Simulation summary

According to r2SCAN+U, Rb2U3MoO12 (C2/m, No. 12) has a shortest U–O bond length of 1.95 Å, a shortest Mo–O bond length of 1.98 Å and a shortest Rb–O bond length of 3.34 Å.
According to r2SCAN+U+rVV10, NH4Fe3(SO4)2(OH)6 (C2) has a shortest H–O bond length of 0.98 Å, a shortest N–H bond length of 1.02 Å, a shortest S–O bond length of 1.47 Å and a shortest Fe–O bond length of 1.97 Å.